compound, space group, system, functional, result
ordered Al0.75Ga0.25N, P3m1, -, MACE-MPA-0 (machine-learned potential), wavenumber of the lowest-lying optical phonon at the Brillouin zone centre (negative if imaginary) 126.8 1/cm
UPt2In, I4/mmm, "(001) biaxial strain, ε_∥ = +3%, ε_⊥ = 0", HISS, magnetic moment per atom 0.00 μB/atom
HfIr5Cd4, P4/mmm, -, vdW-DF-C09, calculated energy band gap 0.00 eV
LiLu2NbO6, P2_1/c, ε_biax = +0.8% in the (010) plane, HISS+SOC, calculated energy band gap 6.00 eV
CuAgBiF8, Cm, -, v2-sregTM, magnetic moment per atom 0.09 μB/atom
Si2H4O2SSe, Pc, -, HSE06+D3, calculated direct band gap 4.474 eV; hole conductivity effective mass (directional harmonic mean) 2.676 m_0
CuCd2GaTe4, Pmn21, -, M11, calculated energy band gap 5.71 eV
TeOBr4, I4/m, -, RPA@r2SCAN, E_form -0.34 eV atom⁻¹
Mg3P2O8, Cmce, ε_biax = -1% in the (001) plane, r2SCAN, strain energy per atom 1.946 meV atom⁻¹; mean in-plane stress σ_∥ (positive = tensile) -2.797 GPa
orthorhombic SrCuO2, -, -2% [010] uniaxial strain, LDA, mean density of states in a window of roughly ±0.2 eV centred on E_F 0.743 states/eV per atom; maximum local spin moment 0.000 μB
C7H8S, P2_1, ε_biax = +3.6% in the (010) plane, rVV10, calculated direct band gap 3.401 eV
Zn4S2SeTe, R3m, -, AM05, mean density of states in a window of roughly ±0.2 eV centred on E_F 0.164 states/eV per atom